Calculated properties

According to r2SCAN+rVV10, a surface C atom (bonded to 3 H, and to F of the adsorbate; 2.0 Å below the adsorbate-free surface's top heavy atom) beside reacted ClF3 (split into ClF (with no bond to the surface), CH3F (with CH3 from the slab, with no bond to the surface) and F (on Si)) on a-SiO₂ with CH₃ bonded to surface Si at 4.1 groups/nm² (surface concentration Γ = 0.69 nm⁻²) (remark: one small patch, and a learned potential made the glass; other products may be lower) has a bond length C-H of 1.09 Å and a bond length C-F (to the adsorbate) of 1.39 Å.

At the r2SCAN+rVV10 level, a C atom (bonded to 3 H and C; one of 4 alike) of intact adsorbed Si(OEt)4 on hydroxylated m-HfO₂(-111) with terminal and bridging OH coverages of 2.3 and 2.3 nm⁻² (surface concentration Γ = 0.76 nm⁻²) shows a bond length C-H of 1.09 Å, a bond length C-C of 1.51 Å and a height above the adsorbate-free surface's top heavy atom of 1.8 Å.

According to r2SCAN+rVV10, a C atom (bonded to 2 H, C and S) of intact adsorbed EtSH on p(2×2) asymmetric-dimer reconstruction of clean Si(100) (surface concentration Γ = 0.85 nm⁻²) (remark: at best metastable, as a reacted form is lower) has a bond length C-H of 1.09 Å, a bond length C-C of 1.51 Å, a bond length C-S of 1.83 Å and a height above the adsorbate-free surface's top heavy atom of 1.6 Å.

At the r2SCAN+rVV10 level, a C atom (in C3H9Si; bonded to 3 H and Si; one of 3 alike) of reacted SiHMe3 (split into C3H9Si (on O) and H (on Ru)) on Ru(0001) slab with an ordered (2×2) overlayer of O adatoms in threefold hcp positions (¼ monolayer) (surface concentration Γ = 0.99 nm⁻²) (remark: other products may be lower) shows a bond length C-H of 1.09 Å, a bond length C-Si of 1.86 Å and a height above the adsorbate-free surface's top heavy atom of 2.5 Å.

According to r2SCAN+rVV10, a C atom (bonded to H and 2 C, and to 2 Mo of the surface) of intact adsorbed CoCp2 on bare Mo(110) (coverage 0.89 per nm²) (remark: partly dissociated, with a bond stretched by over 18%) has a bond length C-H of 1.09 Å, a shortest bond length C-C of 1.49 Å, a longest bond length C-C of 1.52 Å, a shortest bond length C-Mo (to the surface) of 2.22 Å, a longest bond length C-Mo (to the surface) of 2.58 Å and a height above the adsorbate-free surface's top heavy atom of 2.0 Å.

At the r2SCAN+rVV10 level, a C atom (bonded to H, 2 C and Co; one of 5 alike) of intact adsorbed CoCp(CO)2 on Ir(111) with one fcc-bound O atom per four top-layer Ir atoms (2×2 periodicity) (surface concentration Γ = 0.98 nm⁻²) (remark: partly dissociated, with a bond stretched by over 18%; at best metastable, as a reacted form is lower; a bond of the surface opens) shows a bond length C-H of 1.08 Å, a bond length C-C of 1.42 Å, a bond length C-Co of 2.11 Å and a height above the adsorbate-free surface's top heavy atom of 2.4 Å.